Computed values

ZnTe (zinc telluride) [F-43m], ε_biax = +1% in the (001) plane / WC / electron band mass 0.08 m_0 [expt.: unstrained ZnTe (F-43m): electron mass = 0.12 m_e (weighted average over directions)]
HgGa2Te4 (mercury gallium telluride) [I-4], with the lattice vectors of HgIn2Te4 / r²SCAN / electron band mass 0.11 m_0
2H-germanium carbide, at 3 gigapascals / WC / electron band mass 0.33 m_0
InScYN3 [P3m1] / PBEsol / electron band mass 0.46 m_0
ScAgS2 [P3m1] / r²SCAN / electron band mass 0.92 m_0
BeZnS2 [P-4m2] / RPBE / electron band mass 0.30 m_0
Li2CN2 (lithium cyanamide) [I4/mmm], (001) biaxial strain, ε∥ = +3%, ε⊥ = 0 / LDA / electron band mass 0.73 m_0
AlScN2 [P4/mmm], uniaxial [110] strain of +3.6%, laterally clamped / PBEsol / electron band mass 0.24 m_0
Li4SeS [R-3m], superlattice with a 1 + 1 repeat / PBEsol / electron band mass 0.38 m_0
InScN2 [P3m1] / PBE / electron band mass 0.20 m_0
defect chalcopyrite zinc thiogallate, with the lattice vectors of CdGa2S4 / PBEsol / electron band mass 0.21 m_0
zinc-blende ZnO, at 12 gigapascals / PBE / electron band mass 0.15 m_0 [expt.: ZnO (P63mc) at ambient pressure: electron mass = 0.27 m_e (mean value)]